Relaxed structures from a DFT study of Nb on Zr's site next to Si on Zr's site in ZrO2 (P21/c)

They can include metastable forms, forms that only their symmetry keeps from distorting, and reference structures, such as a clean host or a free molecule. Many lattices were held, and may come from another functional. Learned potentials proposed many of the starting structures, and made any amorphous part.

A supercell with the defect (1 Nb, 96 O, 1 Si and 46 Zr atoms, charge -1, net moment 2 μB), relaxed in HSE06:
144
Lattice="-4.2917 -10.4497 -5.2508 4.2917 -10.4497 5.2508 -11.1685 5.2249 5.2802" pbc="T T T"
Zr -3.394 -10.232 -3.742
O -4.946 -9.102 -2.761
O -4.495 -11.775 -2.497
O -4.486 -6.575 -2.451
O -2.542 -14.677 -1.858
O -7.76 -9.534 -1.849
O -2.618 -9.537 -1.825
O -2.625 -4.351 -1.781
Zr -6.069 -10.672 -1.534
Zr -6.057 -5.444 -1.499
Zr -3.795 -13.286 -1.105
Zr -8.964 -8.059 -1.094
Zr -3.795 -8.065 -1.097
O -2.085 -17.36 -0.773
O -7.26 -12.172 -0.791
O -2.124 -12.125 -0.756
O -12.445 -6.926 -0.77
O -7.249 -6.93 -0.767
O -1.96 -7.139 -0.429
O -0.272 -19.612 -0.153
O -5.361 -14.407 -0.092
O -0.218 -14.406 -0.115
O -10.518 -9.18 -0.129
O -5.35 -9.183 -0.141
O -10.538 -3.961 -0.12
O -5.377 -3.963 -0.104
O -0.266 -3.883 -0.064
O -4.953 -11.726 0.137
O -10.093 -6.502 0.146
O -4.901 -6.498 0.15
O -3.038 -13.965 0.801
O -8.179 -8.753 0.788
O -13.369 -3.542 0.791
O -8.199 -3.52 0.791
O -3.047 -3.528 0.796
O -3.165 -8.699 0.905
Zr -1.336 -18.059 1.104
Zr -6.506 -12.857 1.106
Zr -1.332 -12.826 1.105
Zr -11.67 -7.627 1.108
Zr -6.488 -7.614 1.122
Zr -11.656 -2.389 1.138
Zr -6.49 -2.395 1.129
Zr -1.32 -2.396 1.107
Si -1.89 -7.688 1.166
Zr 0.865 -10.138 1.425
Zr -9.392 -10.229 1.538
Zr -4.228 -5.009 1.537
Zr 0.868 -5.037 1.503
Zr -4.227 0.242 1.484
Zr 0.948 -15.468 1.58
Zr -4.237 -15.444 1.556
Zr -4.317 -10.286 1.562
Zr -9.405 -4.996 1.55
O -2.574 -11.333 1.845
O -7.67 -0.884 1.819
O -2.542 -0.884 1.83
O -2.524 -16.567 1.861
O -7.691 -11.367 1.861
O -2.471 -6.327 1.918
O -12.864 -6.141 1.851
O -7.693 -6.143 1.852
O -12.9 -1.024 1.998
O -0.843 -8.611 2.121
O -5.811 -14.33 2.519
O -0.639 -14.306 2.515
O -10.945 -9.104 2.514
O -5.844 -9.115 2.515
O -10.98 -3.891 2.472
O -5.786 -3.905 2.498
O -0.684 -3.838 2.534
O -5.785 1.34 2.469
O -0.258 -11.699 2.742
O -10.444 -1.353 2.677
O -5.374 -17.013 2.789
O -10.492 -11.777 2.782
O -5.365 -11.798 2.76
O -10.511 -6.577 2.771
O -5.359 -6.571 2.769
O -5.35 -1.359 2.757
O -0.033 -6.301 2.968
O 1.514 -9.496 3.335
O -3.473 -14.771 3.433
O -8.634 -14.743 3.414
O -8.627 -9.545 3.431
O -8.617 -4.311 3.404
O -3.447 -4.345 3.376
O -8.609 0.914 3.408
O -3.532 -9.577 3.452
Zr -12.071 -10.641 3.747
Zr -12.06 -5.462 3.734
Zr -6.956 -5.443 3.744
Zr -6.918 -0.227 3.723
Zr -6.949 -15.908 3.756
Zr -6.94 -10.669 3.758
Zr -1.843 -10.704 3.759
Zr -1.719 -5.446 3.779
Nb -11.996 -0.259 3.805
Zr 0.489 -13.292 4.149
Zr 0.465 -7.935 4.107
Zr -4.669 -2.851 4.146
Zr -9.85 -13.275 4.176
Zr -4.704 -13.299 4.173
Zr -9.839 -8.066 4.183
Zr -4.684 -8.051 4.184
Zr -9.876 -2.767 4.176
Zr -9.869 2.355 4.183
O -8.044 -1.738 4.44
O -2.975 -12.178 4.474
O -8.155 -12.129 4.52
O 2.145 -12.118 4.453
O -8.132 -6.941 4.493
O -2.984 -6.918 4.506
O -1.08 -9.163 5.015
O -11.25 -4.091 5.015
O -6.221 -3.965 5.132
O -6.253 -9.178 5.158
O -10.682 -1.159 5.3
O -10.932 -11.721 5.437
O -5.796 -11.724 5.361
O -0.658 -11.72 5.39
O -10.936 -6.552 5.412
O -5.803 -6.501 5.413
O -0.661 -6.497 5.448
O -5.747 -1.27 5.393
O -10.971 3.985 5.393
O -3.912 -8.738 6.049
O 1.234 -8.706 6.014
O -9.025 -3.494 6.042
O -3.893 -3.546 6.025
O -9.05 1.692 6.03
O -9.039 -8.778 6.079
Zr -7.371 -7.602 6.397
Zr -2.228 -7.611 6.374
Zr -7.35 -2.362 6.356
Zr -5.131 -10.232 6.808
Zr -5.129 -4.999 6.799
O -8.6 -6.079 7.08
O -3.426 -6.135 7.123
O -8.519 -0.883 7.115
O -6.679 -9.089 7.788
O -6.693 -3.866 7.766
O -6.281 -6.541 8.036
Zr -7.857 -5.416 8.973
